DFT results

r2SCAN gives C2 Hf1 N2 Nb2 Ti1 (#156) (under uniaxial strain of +2% in the [112̄0] direction, other dimensions fixed) an average nearest-neighbor distance ⟨dNN⟩ of 2.199 angstrom, a shortest center-to-vertex distance in the Hf coordination polyhedron of 2.233 angstrom and a longest Hf–neighbour distance in the first coordination sphere of 2.296 angstrom.
MACE-MPA-0 (machine-learned potential) predicts that Co2 Fe1 Ni3 (#10) (under biaxial strain of +1% in the (001) plane) has a V/N of 11 A^3/atom.
r2SCAN predicts that Al2 As3 Ga2 P1 (#8) (under uniaxial strain of -2% in the [100] direction) has a CBM effective mass of 0.12 mₑ.
LDA predicts that ordered Sb₂Se₁.₅Te₁.₅ (#2) ((001) biaxial strain, ε∥ = +2%, ε⊥ = 0) has a computed electronic band gap of 0.0 eV. When unstrained Sb2Se1.5Te1.5 (alloy) is measured, the optical gap is 0.09 eV (optical properties).